{"formula": "Al-terminated NiAl(100) with one Al atom in the surface plane replaced by Sc", "xc": "rev-vdW-DF2", "remark": "this method missed its lab check on pure metals; the clean slab may be magnetic", "substitution energy E_sub (Sc on the Al site, elemental solid reference states) [eV]": -0.74}
{"formula": "substitutional lithium on an copper site in a-Cu₅₀Ta₅₀", "case": "mean over sites", "xc": "r²SCAN", "remark": "not checked against measurements; a learned potential made the glass; only 2 sites gave a value", "E_sub (vs. bulk Li and bulk Cu) [eV]": 0.67}
{"formula": "Sc substituting for one Al atom at a depth of 4.7 Å in Al-terminated θ-CuAl₂(001)", "xc": "rev-vdW-DF2", "remark": "this method missed its lab check on pure metals", "substitution energy E_sub (Sc on the Al site, elemental solid reference states) [eV]": -0.79}
{"formula": "one Pt_N substitutional defect at 0.8 Å depth under the ε-TaN(10-11) surface with N termination", "case": "Pt relaxes off the site", "xc": "BEEF-vdW on rescaled rev-vdW-DF2 geometries", "remark": "the same calculation in rev-vdW-DF2 missed its lab check on pure metals", "E_subst(Pt_N) relative to Pt(s) and NH₃(g) − 3/2 H₂ [eV]": 0.83, "solute segregation energy (zero at the corresponding site 4.8 Å deep, negative where this site is more stable) [eV]": -5.76}
{"formula": "substitutional Ni replacing one Si atom at a depth of 0.3 Å beneath the Si-terminated C49-TiSi₂(021) surface", "case": "axes a < c < b", "xc": "BEEF-vdW on rescaled rev-vdW-DF2 geometries", "remark": "the same calculation in rev-vdW-DF2 missed its lab check on pure metals; the real surface would probably be partly covered by its own adatoms", "substitutional incorporation energy of Ni from its ferromagnetic elemental solid, with the displaced Si placed in solid Si [eV]": 0.18, "solute segregation energy (zero at the corresponding site 5.1 Å deep, negative where this site is more stable) [eV]": 0.04}
{"formula": "Ta substituting for one Si atom at a depth of 3.8 Å in Co/Si-terminated CoSi₂(110)", "xc": "rev-vdW-DF2", "remark": "this method missed its lab check on pure metals", "substitution energy E_sub (Ta on the Si site, elemental solid reference states) [eV]": 0.50}
{"formula": "substitutional Ir at a site 3.7 Å below the Rh(100) surface", "xc": "rev-vdW-DF2", "remark": "this method missed its lab check on pure metals", "substitution energy E_sub (Ir on the Rh site, elemental solid reference states) [eV]": -0.07}
{"formula": "substitutional Ir at a site 0.3 Å below the Ru(10-11) surface", "xc": "BEEF-vdW on rescaled rev-vdW-DF2 geometries", "remark": "the same calculation in rev-vdW-DF2 missed its lab check on pure metals", "substitution energy E_sub (Ir on the Ru site, elemental solid reference states) [eV]": -0.38, "solute segregation energy (zero at the corresponding site 4.4 Å deep, negative where this site is more stable) [eV]": -0.17}